First-principles data

crystal & case & theory & remark & activation barrier (from the adsorbed state) [eV] & transition-state energy (relative to the separated reactants) [eV] & reverse barrier [eV] \\
\hline
α-cristobalite SiO$_{2}$(101) with a single-silanol density of 4.9 nm⁻² & reaction O-W(NtBu)2(NMe2)* + H2O → O-W(NtBu)(NHtBu)(NMe2)(OH)* (addition across a double bond; following O-H* + W(NtBu)2(NMe2)2 → O-W(NtBu)2(NMe2)* + HNMe2; the grafted W is bonded to one O of the surface), 1.63 nm² cell & RPBE//r²SCAN+rVV10 & not checked against measurements & 0.81 & 0.50 & 0.68 \\